compound  space group  functional  result  experimental value
C3O2W4(11-20) surface  R-3m  r²SCAN  surface energy γ 3.58 J/m²  -
Bi2Rh  Pa-3  r2SCAN+rVV10  crystallographic density Dx 11.82 g/cm³; energy above the convex hull of competing phases 105 meV/atom; cohesive energy 3.73 eV atom⁻¹; total density of states (TDOS) at EF 0.82 per eV per atom  Bi2Rh (arsenopyrite, P21/c): density = 11.86 g/cm³ (298 K)